{"formula": "RbBa₄Sb₃O", "sg": "I4/mcm", "xc": "r²SCAN", "density [g/cm^3]": 4.99, "E_hull (compound itself excluded from the hull) [meV/atom]": -29, "cohesive energy (E_coh) [eV/atom]": 3.70}
{"formula": "LiAlGe", "sg": "F4̄3m", "xc": "r²SCAN", "density [g/cm^3]": 3.33, "E_hull (compound itself excluded from the hull) [meV/atom]": -158}
{"formula": "Cs₂Ca₂TeO₆", "sg": "R3̄", "xc": "r²SCAN", "density [g/cm^3]": 4.57, "E_hull (compound itself excluded from the hull) [meV/atom]": 17, "cohesive energy (E_coh) [eV/atom]": 4.42}
{"formula": "Ge₄SiS₆", "sg": "Cc", "xc": "r2SCAN+rVV10", "density [g/cm^3]": 3.26, "E_hull (compound itself excluded from the hull) [meV/atom]": 123, "cohesive energy (E_coh) [eV/atom]": 3.89}
{"formula": "Sr₅CaO₆", "sg": "C2/m", "xc": "r²SCAN", "density [g/cm^3]": 4.78, "E_hull (compound itself excluded from the hull) [meV/atom]": 17, "cohesive energy (E_coh) [eV/atom]": 5.34}
{"formula": "rock-salt SrS", "sg": "Fm-3m", "xc": "r2SCAN+rVV10", "density [g/cm^3]": 3.65, "E_hull (compound itself excluded from the hull) [meV/atom]": -387, "cohesive energy (E_coh) [eV/atom]": 5.00, "experiment": "density = 3.643 g/cm³, cohesive energy = 4.6 eV per atom (0 K)"}
{"formula": "Ga2S3", "sg": "Imm2", "xc": "r2SCAN+rVV10", "density [g/cm^3]": 3.66, "cohesive energy (E_coh) [eV/atom]": 3.87, "experiment": "Ga2S3 (Cc): cohesive energy = 3.92 eV per atom (heats of formation); Ga2S3 (hexagonal): density = 3.7 g/cm³"}
{"formula": "Ra4Ta4O11", "sg": "P4/mmm", "xc": "r²SCAN", "density [g/cm^3]": 10.57, "E_hull (compound itself excluded from the hull) [meV/atom]": 159, "cohesive energy (E_coh) [eV/atom]": 6.47, "DOS at the Fermi level [per eV per atom]": 0.21}
{"formula": "Tm5Ir19P12", "sg": "P-62m", "xc": "r²SCAN", "density [g/cm^3]": 14.94, "E_hull (compound itself excluded from the hull) [meV/atom]": 2, "DOS at the Fermi level [per eV per atom]": 0.35}
{"formula": "MnP-type PtGe", "xc": "r²SCAN", "density [g/cm^3]": 13.54, "E_hull (compound itself excluded from the hull) [meV/atom]": -32, "cohesive energy (E_coh) [eV/atom]": 5.25, "DOS at the Fermi level [per eV per atom]": 0.24}
{"formula": "MgSiO₃ ilmenite", "xc": "r²SCAN", "density [g/cm^3]": 3.80, "E_hull (compound itself excluded from the hull) [meV/atom]": 109, "cohesive energy (E_coh) [eV/atom]": 5.94, "experiment": "density = 3.8 g/cm³ (ilmenite, 298 K)"}
{"formula": "SrSn₃", "sg": "I4/mmm", "xc": "r²SCAN", "density [g/cm^3]": 6.26, "E_hull (compound itself excluded from the hull) [meV/atom]": 47, "cohesive energy (E_coh) [eV/atom]": 3.30, "DOS at the Fermi level [per eV per atom]": 0.41}
{"formula": "Ni₂RhP", "sg": "I4̄2m", "xc": "r²SCAN", "density [g/cm^3]": 8.93, "E_hull (compound itself excluded from the hull) [meV/atom]": 105, "cohesive energy (E_coh) [eV/atom]": 4.96, "DOS at the Fermi level [per eV per atom]": 0.60}
{"formula": "Ag₂I₃Br", "sg": "P2₁/m", "xc": "r2SCAN+rVV10", "density [g/cm^3]": 5.74, "cohesive energy (E_coh) [eV/atom]": 2.24}
{"formula": "Rh2FeSn", "sg": "I4/mmm", "xc": "r²SCAN", "density [g/cm^3]": 10.57, "E_hull (compound itself excluded from the hull) [meV/atom]": -22, "cohesive energy (E_coh) [eV/atom]": 5.09, "DOS at the Fermi level [per eV per atom]": 0.26}
{"formula": "BaRh₂Si₉", "sg": "C2/c", "xc": "r²SCAN", "density [g/cm^3]": 4.75, "E_hull (compound itself excluded from the hull) [meV/atom]": 11, "cohesive energy (E_coh) [eV/atom]": 4.97}
{"formula": "chalcopyrite AgGaSe₂", "xc": "r2SCAN+rVV10", "density [g/cm^3]": 5.69, "E_hull (compound itself excluded from the hull) [meV/atom]": -28, "cohesive energy (E_coh) [eV/atom]": 3.42, "experiment": "density = 5.84 g/cm³ (chalcopyrite, X-ray), cohesive energy = 3.651 eV per atom (mass spectrometry)"}
{"formula": "ScRh2Si2", "sg": "I4/mmm", "xc": "r²SCAN", "density [g/cm^3]": 6.63, "E_hull (compound itself excluded from the hull) [meV/atom]": -42, "cohesive energy (E_coh) [eV/atom]": 5.93, "DOS at the Fermi level [per eV per atom]": 0.41}
{"formula": "La2MnSb4", "sg": "P-4m2", "xc": "r²SCAN", "density [g/cm^3]": 6.57, "E_hull (compound itself excluded from the hull) [meV/atom]": 35, "cohesive energy (E_coh) [eV/atom]": 3.96, "DOS at the Fermi level [per eV per atom]": 0.34}
{"formula": "NdZnSn", "sg": "P6₃/mmc", "xc": "r²SCAN", "density [g/cm^3]": 7.32, "E_hull (compound itself excluded from the hull) [meV/atom]": -86, "DOS at the Fermi level [per eV per atom]": 0.17}
{"formula": "Ca₃ScAl₈", "sg": "P4̄m2", "xc": "r²SCAN", "density [g/cm^3]": 2.60, "E_hull (compound itself excluded from the hull) [meV/atom]": 23, "cohesive energy (E_coh) [eV/atom]": 3.63, "DOS at the Fermi level [per eV per atom]": 0.43}
{"formula": "Cu₂SnSe₂S", "sg": "Cc", "xc": "r²SCAN", "density [g/cm^3]": 5.45, "E_hull (compound itself excluded from the hull) [meV/atom]": 32, "cohesive energy (E_coh) [eV/atom]": 3.52, "DOS at the Fermi level [per eV per atom]": 0.01}
{"formula": "VTcOF₅·4H₂O", "sg": "P2₁", "xc": "r2SCAN+U+rVV10", "density [g/cm^3]": 3.15, "E_hull (compound itself excluded from the hull) [meV/atom]": 22}
{"formula": "Ti₃SnO₈", "sg": "P2", "xc": "r²SCAN", "density [g/cm^3]": 5.07, "E_hull (compound itself excluded from the hull) [meV/atom]": 23, "cohesive energy (E_coh) [eV/atom]": 6.28}